1. bilayer of α-In<sub>2</sub>Se<sub>3</sub>-type In<sub>2</sub>S<sub>3</sub>, upper layer fourfold side up and lower layer fourfold side down, sliding from AbBcA BaCcB to AbBcA CbAaC stacking, at +4% biaxial strain, sites lettered from the bottom, anions in capitals: HSE06-D3(BJ) on r²SCAN+rVV10 geometries (remark: not checked against measurements) change in electrostatic potential difference across the slab (vacuum above minus vacuum below) 78.6 mV, switchable 2D polarisation (half the magnitude of the change in vertical dipole per unit area) 0.348 pC/m
2. an antiparallel bilayer of H-WTe2 on ZrS2 sliding from AbC AcA to AbC BaB stacking, sites lettered from the bottom, anions in capitals, strained to a common lattice: optB86b-vdW (remark: not checked against measurements; rough, as the gap is nearly or fully closed) change in electrostatic potential difference across the slab (vacuum above minus vacuum below) -65.0 mV, switchable 2D polarisation (half the magnitude of the change in vertical dipole per unit area) 0.288 pC/m
3. antiparallel bilayer of H-WTe2 on HfS2 sliding from AbC AcA to AbC BaB stacking, sites lettered from the bottom, anions in capitals, strained to a common lattice: r²SCAN+rVV10 (remark: not checked against measurements; rough, as the gap is nearly or fully closed) change in electrostatic potential difference across the slab (vacuum above minus vacuum below) 1.2 mV, switchable 2D polarisation (half the magnitude of the change in vertical dipole per unit area) 0.005 pC/m, interlayer binding energy (in AbC AcA stacking) 20.00 meV/Å², sliding barrier (out of AbC AcA stacking) 29.76 meV per unit cell, sliding barrier per area (out of AbC AcA stacking) 2.678 meV/Å², energy barrier for layer sliding, leaving AbC BaB stacking 3.00 meV per unit cell